Calculated properties

Q: What does DFT (r2SCAN) give for In<sub>3</sub>GaSb<sub>4</sub> (Amm2)?
A: The ΔH<sub>f</sub> is -0.2 eV/atom.